Simulation summary

Q: What does r2SCAN+rVV10 give for the reaction Ru(tmm)(CO)3 → Ru(tmm)(CO)2* + CO* (Ru(tmm)(CO)3 = tricarbonyl(trimethylenemethane)ruthenium) at a full inhibitor layer of pyridine (bound by pyridine → C5H4N* + ½ H2; 4.5 per nm²), less one molecule per cell, on clean TiN(100) surface (supercell area of 1.78 nm²)?
A: The Bader charge of the reacting Ti atom at the transition state is 1.86 e, the Bader charge of the reacting Ru atom at the transition state is 0.85 e and the Bader charge of the reacting C atom at the transition state is 1.15 e.